According to optB88-vdW//r²SCAN+rVV10, the reaction MoCl5 → MoCl4* + Cl* at a full inhibitor layer of ethanol (bound by EtOH → C2H5O* + ½ H2; 4.2 per nm²), less one molecule per cell, on bare Pt(111) (1.67 nm² cell) (remark: not checked against measurements; the inhibitors move aside, over an unknown barrier) has a reaction energy (from the separated reactants to the adsorbed products) of -1.41 eV.
At the DD-r²SCAN + one-dimensional multiphonon theory with HSE06 coupling level, interstitial C next to interstitial H in diamond cubic Si (space group Fd-3m) (net spin 0 μB at charge +1 and 1 μB at charge 0) (remark: such values missed their lab check badly, and real capture can be far faster) shows a direct multiphonon capture cross-section at 300 K (hole capture at charge 0) of 1.9e-18 cm².
According to r2SCAN, a vacancy on the oxygen sublattice next to magnesium-site boron in rock salt magnesium oxide (charge +3, Cs symmetry, atom: the defect's B, with 3 O and 3 Mg as neighbours) has a single-atom (Einstein) wavenumber (stiffest axis, with all other atoms held) of 1034 cm-1, a single-atom (Einstein) wavenumber (middle axis, with all other atoms held) of 998 cm-1 and a single-atom (Einstein) wavenumber (softest axis, with all other atoms held) of 655 cm-1.
According to HSE06, wurtzite Al0.75Sc0.25N with compensating vacancies on 2.08% of the cation sites and compensating vacancies on 2.08% of the N sites (stress-free, one quasi-random Al35Sc12N47 cell, single domain) has a piezoelectric constant d33 of 19.2 pm/V, a piezoelectric constant d31 of -6.3 pm/V, a piezoelectric constant d15 of -2.1 pm/V and a piezoelectric constant d33,f of a clamped film (along c) of 12.04 pm/V.
At the r²SCAN+rVV10 level, Ruddlesden-Popper Ba3Hf2O7 (stress-free, space group I4/mmm) (remark: not checked against measurements) shows a mean bond length of Ba of 2.885 Å, a shortest bond of Ba of 2.638 Å, an effective coordination number of Ba of 9.8, a largest displacement of Ba from its ideal site of 0.06 Å, a mean bond length of Hf of 2.084 Å and a shortest bond of Hf of 2.079 Å.
At the RPBE//r²SCAN+rVV10 level, the reaction GeH2(g) + H* → GeH3* (insertion in a surface bond) at a surface Ge atom next to Si on H/Si(001)-(2×1) (2.36 nm² cell) (remark: not checked against measurements) shows an adsorption energy before reaction (negative if bound) of -0.39 eV and a reaction energy (from the separated reactants to the product) of -1.78 eV.
At the r²SCAN+rVV10 level, the reaction Si-O + NH3 → Si-NH2 + H-O of one molecule with one Si-O bond in porous organosilicate glass (SiCOH) with two methyl groups to three Si (modelled as Si27C18O45H54) (at one 1.63 Å bond picked as typical, with the attacked Si bonded to 4 O, and the leaving O to 2 Si at an angle of 137° to the bond, in the product) (remark: the glass is a bond-switching model) shows a Bader charge of the attacked Si of 3.23 e, a Bader charge of the leaving O of -1.52 e, a Bader charge of the molecule's N of -1.60 e and a Bader charge of the transferred H of 0.66 e.
According to LAK on r²SCAN geometries, a Ga atom (bonded to 4 O; 3.95 Å from the defect) at an O vacancy holding two H (charge 0; as two H on metals; the missing O was bonded to 3 In; nearest metals In at 2.0 Å, In at 2.2 Å, In at 2.3 Å, Ga at 3.0 Å and Zn at 3.1 Å) in amorphous oxide with a metal composition of In:Ga:Zn = 4:2:3 (remark: such values missed their lab check; a learned potential made the glass) has a quadrupole coupling C_Q of ⁷¹Ga of 21.7 MHz.
According to r²SCAN-D4//ωB97X-D3(BJ), gaseous Ni(CO) (name: carbonylnickel) (remark: not checked against measurements) has a vertical electron affinity of 0.79 eV, an adiabatic electron affinity of 0.85 eV and an anion vertical detachment energy of 0.83 eV.
According to ωB97M-V//ωB97X-D3(BJ), AsH(SH)⁻ formation by electron attachment to gas-phase AsH₂(SH) with loss of a neutral hydrogen atom (remark: not checked against measurements) has a thermochemical threshold energy at 0 K of 1.50 eV.
At the PBE0-D3(BJ)//ωB97X-D3(BJ) level, gaseous GaMe(OtBu) (name: (tert-butoxo)(methyl)gallium) (remark: not checked against measurements) shows a vertical ionization energy of 7.28 eV, an adiabatic ionization energy of 6.27 eV, a vertical electron affinity of 0.90 eV, an adiabatic electron affinity of 1.33 eV and an anion vertical detachment energy of 1.59 eV.
At the r²SCAN-D4//PBE0-D3(BJ) level, the gas-phase reaction Fe(dmap)2 + H2O → Fe(OH)(dmap) + Hdmap (dmap: 1-dimethylamino-2-propoxo) (remark: not checked against measurements; a ground state's spin is unsure) shows a reaction enthalpy at 298 K of 57.0 kJ/mol.